Calculated properties

RPBE-D3//r2SCAN+rVV10 run on EtSH adsorbed on hydroxylated bixbyite In2O3(111), with 3.4 bridging OH per nm², intact molecule, surface coverage 0.56 nm^-2 (remark: not checked against measurements; at best metastable, as a reacted form is lower in r2SCAN+rVV10) finished: adsorbate binding energy E_b (more negative = stronger binding) = -0.71 eV
PBEsol ΔSCF on r2SCAN+rVV10 geometries run on dried amorphous SiO2, with strained, exposed Si and 1.4 free OH per nm², C atom (bonded to 3 H and C; one of 2 alike) of intact adsorbed acetylacetone (enol), coverage 0.69 per nm² (remark: its lab check passed, but had no case like this; one small patch, and a learned potential made the glass; the surface is metastable, as it has a lower form; at best metastable, as a reacted form is lower) finished: C 1s binding energy (referenced to the vacuum level of the adsorbate-free surface, calibrated to one measured line) = 291.25 eV
ωB97M-V/SMD//B3LYP-D4 run on second transition state in the aqueous cleavage of the Ga-N bond of [Ga(OH)3-NH2]⁻ (a cluster model of GaN in an alkali) by HF2⁻, 3 further explicit waters, etchant at 1 mol/L, a path on which the metal first binds the new group; at this point: Ga-N breaks (remark: continuum solvation is poor at so high a charge) finished: Wiberg bond index (WBI) for the Ga-N bond to the departing group = 0.11, intrinsic atomic orbital partial charge on the central gallium atom = 1.34 e, net atomic charge of the leaving N from IAO population analysis = -0.84 e
r2SCAN+rVV10 run on amorphous SiN:H network in which H makes up 20% of the atoms (Si44N62H26 cell), reaction Si-H + HBr → Si-Br + H2 of one molecule with one Si-H bond, one site selected as typical, initial bond length 1.47 Å, attacked Si linked to 1 H and 3 N, leaving-group H to 1 Si (remark: the glass is a bond-switching model; the highest of 2 saddles; rough, as the saddle's unstable mode wasn't resolved) finished: zero-point energy correction to the transition-state energy relative to the free gas and the empty glass = 0.02 eV
PBE0-D3(BJ)//ωB97X-D3(BJ) run on gas-phase dissociative electron attachment e⁻ + BMe2(NEtMe) → BMe(NEtMe) + CH3⁻ (remark: not checked against measurements) finished: 0 K thermochemical threshold energy = 4.28 eV
harmonic transition-state theory on r2SCAN+rVV10//rev-vdW-DF2 run on the reaction SiCl3OC(CH3)(CHC(CH3)(O))* → SiCl2OC(CH3)(CHC(CH3)(O))* + Cl* on Si-terminated MnP-type RhSi(011) (axes b < a < c) (remark: the same calculation in rev-vdW-DF2 missed its lab check on barriers) finished: log10 of the reverse rate coefficient in s⁻¹ per surface site at 300 °C, for unit coverages of the reacting species = -7.9, base-10 logarithm of the reactive sticking coefficient at 300 °C = 0.0
ωB97M-V//ωB97X-D3(BJ) run on SbCl2(NCO)⁺ → NCO⁺ + SbCl2 (gas phase) (remark: not checked against measurements) finished: dissociation energy D_0 = 4.75 eV
r2SCAN run on Gd-substituted wurtzite Al0.67Sc0.33N (2.08% cation-site substitution), cell and ions relaxed to zero stress, single Al31Sc16GdN48 SQS cell finished: longitudinal acoustic velocity along c (open circuit) = 8.59 km s⁻¹